Simulation summary

Crystal; System; Theory; Remark; Result
gas-phase dissociative electron attachment e⁻ + SiMe2(OSiMe3)2 → (CH3)2SiOSi(CH3)2OSi(CH3)3 + CH3⁻; parent molecule: octamethyltrisiloxane; B2GP-PLYP-D3(BJ)//ωB97X-D3(BJ); not checked against measurements; thermodynamic energy threshold E_thr at 0 K 3.96 eV
Cl atom loss on electron ionization of gas-phase InOCl (giving the loosely bound complex InO⁺ and 2e⁻); -; B2GP-PLYP-D3(BJ)//ωB97X-D3(BJ); not checked against measurements; thermodynamic energy threshold E_thr at 0 K 12.10 eV
the gas-phase dissociative electron attachment e⁻ + InH2Me → InH2⁻ + CH3; -; PBE0-D3(BJ)//ωB97X-D3(BJ); not checked against measurements; thermodynamic energy threshold E_thr at 0 K 1.31 eV
Ti substituting for Ru at the Σ5 (310)[001] symmetric tilt grain boundary in CsCl-type RuAl; substituting on the most compressed Ru site, one solute atom per 0.84 nm²; r²SCAN; not checked against measurements; impurity segregation energy with respect to a substitutional lattice site in bulk RuAl (negative if bound) 0.77 eV
monoclinic HfO₂; N_O center, on the O site with 3 Hf neighbours at a mean 2.08 Å, net spin 0 μB at charge +3 and 1 μB at charge +2, in a metastable form at charge +2; r²SCAN + one-dimensional multiphonon theory with HSE06 coupling; "one charge is never the lowest (negative U); a lower electronic state was found; the carrier changes its orbital on the way; one vibration describes it poorly; the host also self-traps holes; the repulsion is overstated; such values missed their lab check badly, and real capture can be far faster"; hole trapping cross-section at room temperature, direct multiphonon mechanism, trap charge +2 before capture 2.4e-23 cm²
a free-standing (11-20) film of 5 cation layers cut from wurtzite (P63mc) GaN; bare; HSE06 on r²SCAN+rVV10 geometries; not checked against measurements; "surface energy per unit area (mean of both faces) 1.88 J/m²; energy relative to bulk wurtzite (P63mc) 670.0 meV per cation; magnitude of the vacuum-level step across the film 0.00 eV"
InGaZnO₄ (amorphous, low density, 4.75 g/cm³); "Zn atom (bonded to 4 O; 2.57 Å from the defect) at interstitial H (charge +1; as a hydroxyl; nearest metals Zn at 2.5 Å, In at 2.6 Å, Zn at 2.6 Å, In at 2.8 Å and In at 3.0 Å)"; LAK on r²SCAN geometries; "such values missed their lab check; a learned potential made the glass"; ⁶⁷Zn quadrupole coupling constant (C_Q) -23.5 MHz
amorphous phase of In-Ga-Zn-O with 3:1:2 cation stoichiometry; 96 O atoms, defect-free, quenched sample 1; HSE06 on r²SCAN geometries; "such values missed their lab check; a learned potential made the glass"; "mean absolute ¹⁷O quadrupolar coupling constant C_Q over all sites 3.53 MHz; mean abs(C_Q) of ¹⁷O (38 sites, O–metal CN = 3) 5.02 MHz; mean abs(C_Q) of ¹⁷O (58 sites, O–metal CN = 4) 2.55 MHz"